With MEAM (force field), we obtain for Fe₂Co [I4/mmm, no. 139] (at 12 GPa) a lowest optical phonon at the zone centre (negative if imaginary) of 279.7 cm⁻¹.

Calculations on GaAlB₂N₄ [Cm, no. 8] with PBEsol yield a lowest optical phonon at the zone centre (negative if imaginary) of 191.8 cm⁻¹, a mean electronic relative permittivity of 5.173 and a long-wavelength refractive index (mean over directions) of 2.275.

Calculations on LaNi₂Si [R3̄m, no. 166] with HSE06 yield a lowest optical phonon at the zone centre (negative if imaginary) of 85.69 cm⁻¹.

Calculations on Zr₃C₂ [P3̄m1, no. 164] (-0.75% biaxial strain in the (11-20) plane) with PBEsol yield a lowest optical phonon at the zone centre (negative if imaginary) of 126.0 cm⁻¹.

Calculations on Al₄As₃Sb [Pmm2, no. 25] with GFN1-xTB (tight binding) yield a lowest optical phonon at the zone centre (negative if imaginary) of -29.15 cm⁻¹.

Calculations on V₈Rh [I4/mmm, no. 139] (+2.4% uniaxial strain along [001]) with PET-OMat-S (machine-learned potential) yield a lowest optical phonon at the zone centre (negative if imaginary) of 140.0 cm⁻¹.

With MACE-MPA-0 (machine-learned potential), we obtain for Cu3In2 [P-3m1] a lowest optical phonon at the zone centre (negative if imaginary) of 74.49 cm⁻¹.

With PBEsol, we obtain for CaMgAl [P4/nmm, no. 129] (at 2 GPa) a lowest optical phonon at the zone centre (negative if imaginary) of 118.9 cm⁻¹.

Calculations on Ir3Ga2B [Pmm2] with PBEsol yield a lowest optical phonon at the zone centre (negative if imaginary) of 57.15 cm⁻¹.

Calculations on Sc₄HfTaCo₆ [I4/mmm, no. 139] with SevenNet-0 (machine-learned potential) yield a lowest optical phonon at the zone centre (negative if imaginary) of 44.66 cm⁻¹.

Calculations on B₃AlP₃As [Amm2, no. 38] with r²SCAN yield a lowest optical phonon at the zone centre (negative if imaginary) of 85.50 cm⁻¹.

With r²SCAN, we obtain for HP-bismuth oxide (+1.6% biaxial strain in the (10-10) plane, other dimensions held) a lowest optical phonon at the zone centre (negative if imaginary) of -31.46 cm⁻¹, a mean electronic relative permittivity of 6.143 and a long-wavelength refractive index (mean over directions) of 2.478. As measured, unstrained Bi2O3 (P21/c) has a refractive index of 2.45 (at 589 nm).

With PBEsol, we obtain for Mg₄Al [I4/m, no. 87] a lowest optical phonon at the zone centre (negative if imaginary) of 152.6 cm⁻¹, a resistivity from phonons at 300 K (in the basal plane) of 5.835 μΩ cm, a resistivity from phonons at 300 K (along c) of 5.561 μΩ cm, an electron-phonon coupling constant λ of 0.357 and an electrons' mean free path at 300 K of 16.72 nm.

With r²SCAN+D3(BJ), we obtain for NbMo₃Se₈ [P6̄m2, no. 187] a lowest optical phonon at the zone centre (negative if imaginary) of 17.35 cm⁻¹.

With PET-OMat-S (machine-learned potential), we obtain for InGa₃PSb₃ [P3m1, no. 156] (+2% uniaxial strain along [0001]) a lowest optical phonon at the zone centre (negative if imaginary) of 30.48 cm⁻¹.

With r²SCAN, we obtain for Ga2AlAsSb2 [P3m1] (on the lattice of Ga2AlPSb2) a lowest optical phonon at the zone centre (negative if imaginary) of 45.52 cm⁻¹.

With PBEsol, we obtain for AgGa₃As₂Te₂ [P4̄m2, no. 115] a lowest optical phonon at the zone centre (negative if imaginary) of 27.92 cm⁻¹.

With HSE06, we obtain for AlMo5 [Cmmm] a lowest optical phonon at the zone centre (negative if imaginary) of 160.5 cm⁻¹.

With r²SCAN+D3(BJ)-ATM, we obtain for ZrGe2O6 [P-31m] a lowest optical phonon at the zone centre (negative if imaginary) of 182.3 cm⁻¹, a mean electronic relative permittivity of 4.266, a long-wavelength refractive index (mean over directions) of 2.066 and a birefringence (extraordinary less ordinary index) of 0.003.

With SevenNet-0 (machine-learned potential), we obtain for Sr2ZrTiO6 [Pm] a lowest optical phonon at the zone centre (negative if imaginary) of 43.15 cm⁻¹.

With MACE-MPA-0 (machine-learned potential), we obtain for SrLaAgAl [F4̄3m, no. 216] a lowest optical phonon at the zone centre (negative if imaginary) of 57.68 cm⁻¹.

With LDA, we obtain for Cl [P21/c] a lowest optical phonon at the zone centre (negative if imaginary) of 54.36 cm⁻¹.

With PET-OMAD-S (machine-learned potential), we obtain for La2CuZnSi2 [P-6m2] a lowest optical phonon at the zone centre (negative if imaginary) of 78.76 cm⁻¹.

With HSE06, we obtain for BaPt₂Al₂ [I4/mmm, no. 139] a lowest optical phonon at the zone centre (negative if imaginary) of 82.27 cm⁻¹.

With r²SCAN, we obtain for Y₃InN [Pm3̄m, no. 221] (+2.25% biaxial strain in the (001) plane, other dimensions held) a lowest optical phonon at the zone centre (negative if imaginary) of 102.2 cm⁻¹, a resistivity from phonons at 300 K (in the basal plane) of 28.20 μΩ cm, a resistivity from phonons at 300 K (along c) of 29.06 μΩ cm, an electron-phonon coupling constant λ of 0.224 and an electrons' mean free path at 300 K of 8.792 nm.

Calculations on Be₂SSe [I4̄2d, no. 122] (at 10 GPa) with r²SCAN yield a lowest optical phonon at the zone centre (negative if imaginary) of 165.8 cm⁻¹, a mean lattice thermal conductivity at 300 K of 80.78 W/(m K), a lattice thermal conductivity across the c axis at 300 K of 80.47 W/(m K), a lattice thermal conductivity along the c axis at 300 K of 81.38 W/(m K) and a mean lattice thermal conductivity at 300 K with a single isotope of each element of 108.8 W/(m K).

Calculations on LaMnAsO₆ [P312, no. 149] with r²SCAN yield a lowest optical phonon at the zone centre (negative if imaginary) of 119.9 cm⁻¹.

With vdW-DF2, we obtain for YCoH₆ [R3̄m, no. 166] a lowest optical phonon at the zone centre (negative if imaginary) of 76.29 cm⁻¹.

With PBEsol, we obtain for Ga7N3Sb4 [R3] a lowest optical phonon at the zone centre (negative if imaginary) of 61.31 cm⁻¹.

Calculations on CdSiPBi [I2₁2₁2₁, no. 24] (+1.2% uniaxial strain along [010]) with PET-OMat-S (machine-learned potential) yield a lowest optical phonon at the zone centre (negative if imaginary) of 30.13 cm⁻¹.

Calculations on La₂InFeO₆ [R3̄, no. 148] with r²SCAN (remark: not the ground state) yield a lowest optical phonon at the zone centre (negative if imaginary) of 19.81 cm⁻¹.

Calculations on Co₂NiAl₃ [C2/m, no. 12] with LDA yield a lowest optical phonon at the zone centre (negative if imaginary) of 169.2 cm⁻¹.